DFT results

According to r2SCAN on r2SCAN+rVV10 geometries, a T-phase (P42/nmc) Hf₀.₅Zr₀.₅O₂ (101) film with 6 layers of metal ions and vacuum on both sides (indexed on a 3.6 × 3.6 × 5.2 Å cell, Hf and Zr in alternate planes, bare, doped with 1 Y for Hf and 1 interstitial H per 45 Å² cell, dopants in the second cation layer) (remark: not checked against measurements; the doped film is only metastable) has a solution energy, taking up bixbyite Y₂O₃ and H₂O and giving off monoclinic HfO₂ of -0.266 eV per Y and a vacuum-level step change ΔΔE_vac (doped minus undoped, dopant side minus opposite side) of 0.03 eV.
According to PBEsol on r2SCAN+rVV10 geometries, an unsupported 6-cation-layer HfO₂ (1̄11) slab cleaved from the monoclinic P21/c phase (2x1 cell, bare film, Y-doped at 2 Hf sites with 1 O vacancy, cell area 87 Å², dopants in the 2nd cation layer) (remark: not checked against measurements; includes a move of the O vacancy to the surface) has a solution energy relative to bixbyite Y₂O₃ and monoclinic HfO₂ of 0.515 eV per Y and a vacuum-level step change ΔΔE_vac (doped minus undoped, dopant side minus opposite side) of -0.32 eV.